Calculated properties

La12Ni6In [Im-3] was studied in r2SCAN, where its electrons outside the atoms per formula unit equals 0.51.

Rh2CrSb [No. 139] was studied in r2SCAN, where its electrons per atom (filled shells, Sb 5p) equals 3.3 and its band centre from the Fermi level (filled shells, Sb 5p) equals -5.24 eV.

LaMg11Pd [No. 12] was studied in r2SCAN, where its shear modulus equals 26.7 GPa, its Young's modulus equals 67.1 GPa, its Poisson ratio equals 0.25, its density equals 2.88 g/cm³, its hydrostatic bulk modulus equals 45.5 GPa and its universal anisotropy index equals 0.51.

Within r2SCAN, MgPtGa4 [No. 63] is found to have a unscreened plasma energy of free electrons of 5.43 eV, a least unscreened plasma energy over polarisations of 4.46 eV, a lowest plasmon of 14.89 eV, a plasmonic quality −ε1/ε2 at 633 nm of 0.21, a sunlight absorbed by an opaque piece of 29 % and a daylight through a 10 nm film of 13 %.

Within r2SCAN, Ca2Ni3Ga [No. 194] is found to have a plasma frequency of 3.69 eV, a rms Fermi velocity of 3.77 ×10⁵ m/s, a resistivity times mean free path of 14.9 ×10⁻¹⁶ Ω m², a lowest plasma frequency of 2.62 eV, a highest plasma frequency of 5.20 eV and a resistivity times mean free path along best axis of 8.53 ×10⁻¹⁶ Ω m².

Na2H4TeO6 [C2/c] was studied in r2SCAN+rVV10, where its electrons per atom (filled shells, H 1s) equals 0.3, its band centre from the valence band top (filled shells, H 1s) equals -5.76 eV, its electrons per atom (filled shells, Te 5s) equals 0.7, its band centre from the valence band top (filled shells, Te 5s) equals -9.50 eV, its electrons per atom (filled shells, Te 5p) equals 1.4 and its band centre from the valence band top (filled shells, Te 5p) equals -5.15 eV.

Ti3Rh2IrGa3 [No. 189] was studied in r2SCAN, where its interband ε2 (0.5 eV) equals 29, its interband ε2 (0.75 eV) equals 23, its interband ε2 (1 eV) equals 22, its interband ε2 (1.25 eV) equals 18, its interband ε2 (1.5 eV) equals 21 and its interband ε2 (2 eV) equals 23.

TiPd4Pt [C2/m] was studied in r2SCAN, where its volume equals 14.9 Å³/atom.

Within r2SCAN+rVV10 shifted to the HSE06 gap, SrBi2S4 [Pnma] is found to have a refractive index at 589 nm (along a) of 3.40, a refractive index at 589 nm (along b) of 3.46 and a refractive index at 589 nm (along c) of 3.64.

Within r2SCAN, ScCrRh14 [P4/mmm] is found to have an energy of formation of -0.18 eV/atom.

Y6Ag5Au [Cmmm] was studied in r2SCAN, where its states at Fermi level with spin-orbit coupling equals 0.60 per eV per atom.

C10H24N2O2 [P21] was studied in r2SCAN+rVV10, where its electron mass (along a) equals 1.4 m_e, its electron mass (along b) equals 1.8 m_e and its electron mass (normal to the ab plane) equals 15 m_e.

Within r2SCAN+rVV10, Ag2SbTe2 [No. 2] is found to have an elastic constant (C45) of 1.1 GPa, an elastic constant (C46) of -0.2 GPa and an elastic constant (C56) of -4.4 GPa.

Within r2SCAN, Sc2AuZn3 [Pmm2] is found to have a states at the Fermi level per eV per atom of its element (Sc 3d) of 0.93, a states at the Fermi level per eV per atom of its element (Au 5d) of 0.065 and a states at the Fermi level per eV per atom of its element (Zn 3d) of 0.010.

C14H12BrNO2 [No. 7] was studied in r2SCAN+rVV10, where its volume equals 9.9 Å³/atom.

Within r2SCAN, Mg2V2O7 [C2/m] is found to have an elastic constant (C44) of 60.7 GPa, an elastic constant (C55) of 52.1 GPa, an elastic constant (C66) of 45.2 GPa, an elastic constant (C15) of 15.6 GPa, an elastic constant (C25) of 12.9 GPa and an elastic constant (C35) of -0.5 GPa.

Within r2SCAN+U, CrTiF6 [No. 2] is found to have an elastic constant (C44) of 60.4 GPa, an elastic constant (C55) of 61.1 GPa, an elastic constant (C66) of 42.8 GPa, an elastic constant (C14) of 24.9 GPa, an elastic constant (C15) of 6.3 GPa and an elastic constant (C16) of -1.6 GPa.

KLiCe2Se4 [No. 63] was studied in r2SCAN+rVV10, where its quadrupole coupling size (Li) equals 0.053 MHz and its highest NQR line (Li) equals 0.027 MHz.

CeMg2Si2 [P4/mmm] was studied in r2SCAN, where its wavelength (dip in reflectance) equals 610 nm and its reflectance (dip in reflectance) equals 48 %.

Within r2SCAN, AgPbF4 [No. 140] is found to have a hole mass (in the ab plane) of 3.8 m_e and a hole mass (along c) of 4.4 m_e.

Sc2Mn2Ge2C [No. 139] was studied in r2SCAN, where its bulk modulus equals 97 GPa.

V7W2Mo2 [No. 12] was studied in r2SCAN, where its magnetisation equals 0.12 T and its spin polarisation at Fermi level equals -25 %.

Within r2SCAN, Pd2ZnAl [No. 225] (remark: metallic, and in good metals electrons carry most of the heat) is found to have a bulk over shear modulus of 3.92, a longitudinal sound speed of 4.98 km/s, a transverse sound speed of 2.17 km/s, a mean sound speed of 2.45 km/s, a Debye temperature of 303 K and a minimum lattice thermal conductivity of 0.89 W/(m K).

Within r2SCAN, ZrFeC [P-62m] is found to have a volume of 11.6 Å³/atom.